Calculations on an In atom (bonded to 5 O; 3.73 Å from the defect) at an O vacancy holding one H (charge -1; as H on metal; the missing O was bonded to 1 In, 1 Ga and 1 Zn; nearest metals Ga at 2.0 Å, In at 2.1 Å, Zn at 2.4 Å, In at 3.2 Å and Zn at 3.5 Å) in amorphous InGaZnO_x (In/Ga/Zn molar ratio 1/1/4) with r²SCAN (remark: such values missed their lab check, which had only other elements; a learned potential made the glass; it may ionize in a larger cell; metals trap two of the electrons, and in HSE06 such forms are almost never as stable as charge +1; the sign means little, as η is near 1) yield a QCC C_Q for In-115 of 195 MHz and an electric field gradient asymmetry parameter of 0.94.
With r2SCAN+rVV10, we obtain for a free-standing (111) slab of polar orthorhombic (Pca21) Hf0.5Zr0.5O2 with 5 cation layers (polar axis c, Hf and Zr in alternate planes, with 1 × (OH⁻ added on the positive face and H⁺ added on the negative face) per 45 Å² cell) (remark: not checked against measurements) a cation layer 1–2 spacing (numbering from the +P face) of 2.960 Å, a cation layer 2–3 spacing (numbering from the +P face) of 2.940 Å, a cation layer 3–4 spacing (numbering from the +P face) of 2.949 Å and a cation layer 4–5 spacing (numbering from the +P face) of 2.936 Å.
Calculations on a free pair of neutral gallium and rhenium atoms (lowest electronic state found, relative to the separate atoms) with scalar-relativistic ωB97M-V (remark: not checked against measurements; lacks spin-orbit coupling, which matters here) yield an interaction energy at a separation of 1 Å of 172.3 eV, an interaction energy at a separation of 1.1 Å of 108.9 eV, an interaction energy at a separation of 1.2 Å of 69.97 eV, an interaction energy at a separation of 1.3 Å of 45.46 eV, an interaction energy at a separation of 1.4 Å of 29.57 eV and an interaction energy at a separation of 1.5 Å of 18.82 eV.
With r2SCAN+rVV10, we obtain for the etch step (*Ge)(*GeF)(*Si)SiF + HF(g) → (*Ge)(*GeF)SiF2 + *SiH (HF breaking the Si-Si back bond) on F-terminated Si0.5Ge0.5(100)-(2×1) with one F per dimer atom (at the Si that starts bonded to F at 1.59, Si at 2.35, Ge at 2.39 and Ge at 2.47 Å, whose 2.35 Å bond breaks, 1.22 nm² cell) (remark: not checked against measurements; one random arrangement of the alloy) an E_ads of the reactant (negative if bound) of -0.60 eV and an energy change on forming the product from the separated reactants of -0.93 eV.
With r2SCAN+rVV10, we obtain for antipolar o-ZrO2 (Pbca) with 6.25% Y cation substitution compensated by 1.56% vacancies on the O sublattice (clamped to the polar phase's (111) plane at 0% biaxial strain, in its own lowest orientation, one quasi-random Zr30Y2O63 cell) a Bader charge of Y (average) of 2.24 e, a Bader charge of Zr (average) of 2.69 e and a Bader charge of O (average) of -1.35 e.
With rev-vdW-DF2, we obtain for adsorbed SiI4 on Si-terminated NbSi2(10-12) (remark: this method missed its lab check on binding energies; some starts fell apart, so it may be short-lived) a ΔG_ads (harmonic approximation, 200 °C, 10 Pa) of 0.37 eV, a ΔG_ads (harmonic approximation, 300 °C, 10 Pa) of 0.63 eV and a ΔG_ads (harmonic approximation, 400 °C, 10 Pa) of 0.88 eV.
With RPBE//rev-vdW-DF2, we obtain for MoO2(NH)Cl bound to the (001) face of β-Mo2N terminated by both molybdenum and nitrogen (remark: the same calculation in rev-vdW-DF2 missed its lab check; the program warned about an electronic state) a ΔEf (vs. Mo(s), HCl(g), NH3(g), H2O(g), H2(g)) of -2.95 eV.
Calculations on the removal of one surface atom as SnF4(g) on fluorinated rutile SnO2(110) surface with 4.7 terminal and 4.7 bridging F atoms per nm², in which 4.7 O atoms per nm² are then each replaced by 2 F (1.29 nm² cell) with rev-vdW-DF2//r2SCAN+rVV10 (remark: not checked against measurements; a rebuilt layer, which a real surface needn't reach; an upper bound; sensitive to the slab's thickness) yield a lowest removal energy found among the sites, with any ligands supplied by the surface of 1.10 eV.
Calculations on the reaction SiH3CH3* → CH3* + SiH3* on Sc/Si-terminated ScSi(010) (axes c < a < b) with rev-vdW-DF2 (remark: not checked against measurements; the program warned about an electronic state) yield a reaction energy relative to isolated adsorbed species, without coadsorbate interactions of 0.02 eV.
Calculations on AlF3* dissociation to AlF2* + F* on the NiAl(110) surface exposing both Al and Ni with optB88-vdW//rev-vdW-DF2 (remark: the same calculation in rev-vdW-DF2 missed its lab check; no saddle was found on the path; the top lies below the separated reactants or products) yield a forward barrier on the proposed reaction coordinate, measured from the adsorbed reactant of 0.69 eV and a barrier along the proposed path, relative to the gas-phase reactant of -1.26 eV.
Calculations on an O atom (bonded to 3 Ga; 2.66 Å from the defect) at an O vacancy (charge 0; the missing O was bonded to 3 Ga; nearest metals Ga at 1.3 Å, Ga at 1.7 Å, Ga at 2.4 Å, Ga at 3.3 Å and Ga at 3.7 Å) in amorphous Ga2O3 with r²SCAN (remark: not checked against measurements; a learned potential made the glass; with the core hole its sign may differ) yield an O 1s XPS binding energy shift (initial-state approximation) referenced to the mean of all O sites in the defect-free film of 0.35 eV and an initial-state chemical shift of the O 1s XPS binding energy from the same atom's defect-free value of 0.09 eV.
Calculations on bcc W(100) capped with a thin melt-quenched WO3 layer (layer of 45 atoms per nm², mean of 2 samples, 161 Å² surface cell) with r²SCAN (remark: not checked against measurements; a learned potential made the layer; the bare face reconstructs in this cell; a lower electronic state was found but not used) yield a fraction of reflected electrons with conserved in-plane wavevector of 0.44 and an electron interband reflection coefficient of 0.40.
Calculations on the initial uptake of MoCl5 with no inhibitor on bare Mo(110) versus amorphous SiO2 with 4.1 OH per nm² (precursor at 10 Pa) with transition-state theory on r2SCAN+rVV10 (no better than guessing on published processes) (remark: this method missed its lab check on sticking probabilities; first steps on ideal surfaces, not a film's selectivity; one patch of a glass that a learned potential made; the slab has a lower form; this approach missed its lab check on selectivity; uptake on Mo(110) may be too high; uptake on SiO2 may be too low) yield a log10 of the uptake selectivity for Mo(110) over SiO2 (ratio of rates) at 250 °C of 1.0, a log10 of the uptake selectivity for Mo(110) over SiO2 (ratio of rates) at 400 °C of 1.8 and a log10 of the uptake selectivity for Mo(110) over SiO2 (ratio of rates) at 550 °C of 2.2.
Calculations on the gas-phase reaction ScHCl2 → ScCl2 + H with a collision-limit estimate on ωB97M(2)//PBE0-D3(BJ) (remark: not checked against measurements) yield a maximum possible log10 k∞ at 200 °C, k∞ in s⁻¹ of -15.5, a maximum possible log10 k∞ at 300 °C, k∞ in s⁻¹ of -10.0 and a maximum possible log10 k∞ at 400 °C, k∞ in s⁻¹ of -6.1.
With PBE0-D3(BJ)//ωB97X-D3(BJ), we obtain for the gas-phase dissociative ionization e⁻ + InMe(NMe3) → In(NMe3) + CH3⁺ + 2 e⁻ (remark: not checked against measurements) a thermodynamic threshold energy at 0 K of 12.19 eV.
Calculations on a Zn atom (bonded to 4 O; 3.46 Å from the defect) at an O vacancy (charge +2; the missing O was bonded to 2 In and 1 Zn; nearest metals Zn at 2.1 Å, In at 2.4 Å, In at 2.4 Å, Zn at 3.0 Å and In at 3.3 Å) in amorphous InGaZnO_x (In/Ga/Zn molar ratio 5/1/6) with HSE06 on r2SCAN geometries (remark: such values missed their lab check; a learned potential made the glass; includes a lasting rearrangement of the glass) yield a zinc-67 quadrupolar coupling C_Q of 18.3 MHz.
With ωB97X-D3(BJ), we obtain for the gas-phase insertion reaction of SiF2 with BCl3 giving BCl2SiClF2 a Hirshfeld charge of the boron atom in the product of 0.07 e and a Hirshfeld charge of the silicon atom in the product of 0.42 e.
With harmonic transition-state theory on RPBE//rev-vdW-DF2, we obtain for the reaction Ni(CH3C(O)CHC(CH2)O)(acac)* → Ni(acac)* + CH3C(O)CHC(CH2)O* on Si-terminated NiSi2(111) (acac: acetylacetonate) (remark: the barrier may be too low, as DFT didn't follow the whole path; the barrier may be far too high, as the path may not begin at the reactant's lowest pose) a log10(kf/s⁻¹) at 200 °C of 9.9, a log10(kf/s⁻¹) at 300 °C of 10.6, a log10(kf/s⁻¹) at 400 °C of 11.1 and a base-10 logarithm of the per-site reverse rate constant in s⁻¹ at 300 °C and unit coverages of 2.8.
Calculations on the reaction SiMe3(NHSiMe3) → SiMe3* + NHSiMe3* (SiMe3(NHSiMe3) = hexamethyldisilazane) on a-HfO2 with a surface OH coverage of 6.7 per nm² (1.19 nm² cell, gas at 10 Pa) with transition-state theory on rev-vdW-DF2//r2SCAN+rVV10 (remark: this method missed its lab check on sticking probabilities; a product has no bond to the surface, and might desorb; one patch of a glass that a learned potential made; the product can fall back, so it assumes a further step that takes 1 s; with estimated vibrations) yield a log10 of the net rate per site in s⁻¹ at 150 °C, for this reaction in the absence of competing ones of -9.8, a log10 of the net rate per site in s⁻¹ at 250 °C, for this reaction in the absence of competing ones of -10.3, a log10 of the net rate per site in s⁻¹ at 350 °C, for this reaction in the absence of competing ones of -11.3 and a log10 of the net rate per site in s⁻¹ at 450 °C, for this reaction in the absence of competing ones of -12.0.
With r2SCAN with semicore states, we obtain for a Ga atom (bonded to 4 O at 1.86 to 1.93 Å) in reduced-density amorphous InGaZnO4 (ρ = 5.24 g cm⁻³) (defect-free, quenched sample 5) (remark: such values missed their lab check; a learned potential made the glass) a gallium-71 quadrupolar coupling C_Q of 24.4 MHz.
With LC-ωPBE-D3(BJ)/SMD//B3LYP-D4 with no outer waters, we obtain for the substitution of Cl⁻ for H2O in [CoCl2(H2O)4]⁺ to form [CoCl3(H2O)3] in aqueous solution (remark: the same calculation in ωB97M-V/SMD missed its lab check; the method's mean absolute error on like measurements is 8.8 log units; a closed shell was kept, though an open one is lower) a log10 of the stability constant at 25 °C of 10.2.
With transition-state theory on HSE06-D3(BJ)//r2SCAN+rVV10, we obtain for the reaction [C4H9O3P]H* + MoCl5 → [C4H9O3P]MoCl4* + HCl at a full inhibitor layer of butylphosphonic acid (bound by BuPO3H2 + OH* → PC4H10O3* + H2O; 5.6 per nm²), less one molecule per cell, on Cu2O(100) with 5.6 bridging OH/nm² (model of native copper oxide) (1.43 nm² cell, gas at 10 Pa) (remark: not checked against measurements; from a constrained structure, not a true saddle; its electronic state is in doubt; the adsorbed precursor is ionized, so this holds only at about one per cell; the reference layer relaxed to a lower form; the true top may be higher; with estimated vibrations) a log10 of the net rate per site in s⁻¹ at 250 °C, for this reaction in the absence of competing ones of -7.0, a log10 of the net rate per site in s⁻¹ at 400 °C, for this reaction in the absence of competing ones of -5.7 and a log10 of the net rate per site in s⁻¹ at 550 °C, for this reaction in the absence of competing ones of -4.8.
Calculations on an O atom (bonded to 3 In and 1 Ga; 2.63 Å from the defect) at interstitial H (charge +1; as a hydroxyl; nearest metals In at 2.4 Å, In at 2.6 Å, In at 2.7 Å, In at 2.7 Å and Ga at 2.9 Å) in amorphous In-Ga-O with In:Ga = 2:1 with LAK on r2SCAN geometries (remark: such values missed their lab check; a learned potential made the glass) yield a nuclear quadrupole coupling constant C_Q of ¹⁷O of 1.39 MHz.
With a collision-limit estimate on PBE0-D3(BJ), we obtain for the gas-phase reaction ZrCl3(Me-amd) → ZrCl3 + Me-amd (Me-amd: N,N'-dimethylacetamidinato) (remark: not checked against measurements) a maximum possible log10 k∞ at 200 °C, k∞ in s⁻¹ of -30.6, a maximum possible log10 k∞ at 300 °C, k∞ in s⁻¹ of -21.9 and a maximum possible log10 k∞ at 400 °C, k∞ in s⁻¹ of -15.9.
Calculations on the Ti(C2H4)Cl3* → TiCl3* + C2H4* reaction on aluminum-terminated γ-TiAl(110) with rev-vdW-DF2 yield a TS Ti···C distance (bond cleavage) of 3.81 Å, a magnitude of the imaginary vibrational wavenumber at the saddle point, slab kept rigid of 43 1/cm, a q_ads(TS), net Bader charge of -2.38 e and a ZPE(TS) − ZPE(reactant state) of -0.02 eV.
With r2SCAN+rVV10//rev-vdW-DF2, we obtain for the reaction Ru(C6H6)(chd)* → Ru(chd)* + C6H6* on Ru(0001) precovered with 10.1 H per nm² (1.59 nm² cell, chd: 1,3-cyclohexadiene) (remark: the same calculation in rev-vdW-DF2 missed its lab check on clean surfaces' barriers; the search may have missed a lower arrangement of the layer; the path may rise further; any barrier to entering the layer is left out; only an estimate, as no saddle converged) a transition-state level on the energy profile, with the gas-phase reactant as zero of -1.01 eV.
With r2SCAN on HSE06 geometries, we obtain for the (C_Si–V_O) defect complex in alpha-quartz SiO2 (charge -1, spin 1/2, about C1 symmetry, nucleus: O with 1 C at 1.38 Å and 1 Si at 1.64 Å, 1.38 Å from the atom with the most spin) a ¹⁷O quadrupolar coupling constant CQ of -9.60 MHz and a site spin magnetisation (Voronoi-cell integration) of 0.072 electrons.
With PBEsol + Boltzmann transport with a constant relaxation time, we obtain for B33 ZrPd (r2SCAN structure, axes a < c < b) (remark: the same calculation in r2SCAN missed its lab check on Hall coefficients for a constant mean free path; the lattice has imaginary phonons at 295 K in one or more functionals) a weak-field ordinary Hall coefficient at 295 K with the magnetic field along the a axis of -5.40 ×10⁻¹⁰ m³/C, an ordinary Hall coefficient for B ∥ b and ωcτ ≪ 1 at 295 K (RH < 0 for electrons) of -0.136 ×10⁻¹⁰ m³/C, a weak-field ordinary Hall constant at 295 K for a c-axis field (positive if hole-like) of -3.79 ×10⁻¹⁰ m³/C and an ordinary RH at 295 K (low-field limit, directional average, negative if electron-like) of -3.11 ×10⁻¹⁰ m³/C.
With ωB97X-D3(BJ), we obtain for gaseous GeF4(NMe3)⁺ (doublet, in loosely held pieces, cation of: tetrafluoro(trimethylamine)germanium) a charge on the Ge atom from Hirshfeld population analysis (HPA) of 0.79 e, a minimum Hirshfeld charge on a single F atom of -0.20 e, a max. Hirshfeld charge on one F atom of -0.18 e, a Hirshfeld spin density on Ge of 0.00 and a Hirshfeld spin population on each F atom of 0.00.
Calculations on an O atom (neighbours Ga at 1.85 Å (which has 4 O), In at 2.16 Å (6 O), In at 2.16 Å (5 O); 2.09 Å from the defect) at an O vacancy (charge +2; the missing O was bonded to 2 In and 1 Ga; nearest metals In at 2.1 Å, In at 2.2 Å, Ga at 2.2 Å, In at 3.2 Å and In at 3.9 Å) in amorphous In-Ga-Zn oxide (In:Ga:Zn = 4:1:1) with r2SCAN ΔSCF (remark: not checked against measurements; a learned potential made the glass; without the cell's charged background, about 0.2 eV higher per unit of positive charge) yield an O 1s binding energy relative to the average for oxygen in the defect-free film of 0.56 eV.
With PBEsol (partly with r2SCAN force constants) + T-matrix and Boltzmann transport, we obtain for a Sb_Si center in 4H-SiC (4H polytype, hexagonal (h) Si site, charge +1, no free-carrier scattering, 1e20 defects/cm³, averaged over directions) (remark: the same calculation in r2SCAN missed its lab check on dopants that give free carriers; the defect's scattering is probably a little low; from a small supercell, whose images affect the defect strongly) a κL at 200 K of 237 W/(m·K), a κL at 400 K of 120 W/(m·K) and a κL at 600 K of 83.2 W/(m·K).
With harmonic transition-state theory on rev-vdW-DF2, we obtain for the reaction H2O* + O* → 2 OH* on Mo(110) precovered with 10.7 O per nm² (1.12 nm² cell) (remark: this method missed its lab check on clean surfaces' barriers; the layer rearranges into a lower form than its reference; the layer has a lower arrangement that the search missed) a log10 of the forward rate coefficient in s⁻¹ per surface site at 200 °C, for unit coverages of the reactants of 9.2, a log10 of the forward rate coefficient in s⁻¹ per surface site at 300 °C, for unit coverages of the reactants of 9.7 and a log10 of the forward rate coefficient in s⁻¹ per surface site at 400 °C, for unit coverages of the reactants of 10.1.